Computed values

Task: estimate the hybrid DFT (HSE06) result for tetragonal ordered Mg₀.₆Hg₀.₄Se (I4̄m2).
Answer: theoretical E_g 1.45 eV

Task: estimate the hybrid DFT (HSE06) result for triclinic C₆H₉Cl₃N₂O₅Sn (P1̄).
Answer: theoretical E_g 4.08 eV

Task: estimate the hybrid DFT (HSE06) result for monoclinic Cs₅RbZnCoO₅ (Cm).
Answer: theoretical E_g 2.38 eV

Task: estimate the hybrid DFT (HSE06) result for Ca2Ag3F8 (C2/m).
Answer: theoretical E_g 0.00 eV